In2GaBSb4 (space group Pm, #6) was studied in r²SCAN+rVV10 (remark: doubtful: it includes the strain energy of another functional's geometry), where its mixing energy relative to InBSb2 and InGaSb2 in the P3m1 structure equals 0.949 meV per atom.

Hf substituting for Y in YRh2PtB (space group P2/m) (1 in 6) was studied in DFT (PBEsol), where its D(E) averaged from about 0.4 eV below to about 0.4 eV above E_F equals 0.325 states/eV per atom.